Simulation summary

| Compound | Symmetry | Theory | Result |
|---|---|---|---|
| Co₃La₄NiO₁₂ | P1̄ | r2SCAN+U | mean La on-site force constant 170 N/m; mean Ni on-site force constant 239 N/m; mean Co on-site force constant 370 N/m; mean O on-site force constant 162 N/m |
| Ba3Cu2O5 | Immm | DFT (r2SCAN) | mean Ba on-site force constant 111 N/m; mean Cu on-site force constant 182 N/m; mean O on-site force constant 103 N/m |
| Sb₂SiZn | I4̄2d | r2SCAN+rVV10 | mean Zn on-site force constant 99 N/m; mean Si on-site force constant 169 N/m; mean Sb on-site force constant 155 N/m |
| AsCrFeO₃Sr₂ | P4/nmm | DFT (r2SCAN) | mean Sr on-site force constant 117 N/m; mean Fe on-site force constant 138 N/m; mean Cr on-site force constant 330 N/m; mean As on-site force constant 147 N/m; mean O on-site force constant 164 N/m |
| orthorhombic dicalcium silicide | - | DFT (r2SCAN) | mean Ca on-site force constant 65 N/m; mean Si on-site force constant 76 N/m |
| Cl₆MnRa₂ | P2₁/c | r2SCAN+U+rVV10 | mean Ra on-site force constant 71 N/m; mean Mn on-site force constant 91 N/m; mean Cl on-site force constant 53 N/m |
| Ba₃Cr₂S₆ | R3̄c | DFT (r2SCAN) | mean Ba on-site force constant 71 N/m; mean Cr on-site force constant 147 N/m; mean S on-site force constant 99 N/m |
| SrPd3O4 | Pm-3n | DFT (r2SCAN) | mean Sr on-site force constant 161 N/m; mean Pd on-site force constant 287 N/m; mean O on-site force constant 195 N/m |
| monoclinic tin(II) fluoride | - | DFT (r2SCAN) | mean Sn on-site force constant 157 N/m; mean F on-site force constant 72 N/m |
| CaRh2Ge2 | I4/mmm | DFT (r2SCAN) | mean Ca on-site force constant 62 N/m; mean Rh on-site force constant 201 N/m; mean Ge on-site force constant 176 N/m |
| F₆Mn₂V | P4₂/mnm | r2SCAN+U | mean Mn on-site force constant 163 N/m; mean V on-site force constant 245 N/m; mean F on-site force constant 101 N/m |
| Sr3NF3 | Pm-3m | DFT (r2SCAN) | mean Sr on-site force constant 112 N/m; mean N on-site force constant 115 N/m; mean F on-site force constant 48 N/m |
| As₄Sc₅Te | Immm | DFT (r2SCAN) | mean Sc on-site force constant 108 N/m; mean As on-site force constant 133 N/m; mean Te on-site force constant 136 N/m |
| AsO₄Rh | I4₁md | DFT (r2SCAN) | mean Rh on-site force constant 586 N/m; mean As on-site force constant 422 N/m; mean O on-site force constant 278 N/m |
| Sr3CaRhO6 | R-3c | DFT (r2SCAN) | mean Sr on-site force constant 112 N/m; mean Ca on-site force constant 170 N/m; mean Rh on-site force constant 521 N/m; mean O on-site force constant 144 N/m |
| CuS₄ScZr | Imma | DFT (r2SCAN) | mean Cu on-site force constant 61 N/m; mean Sc on-site force constant 139 N/m; mean Zr on-site force constant 162 N/m; mean S on-site force constant 130 N/m |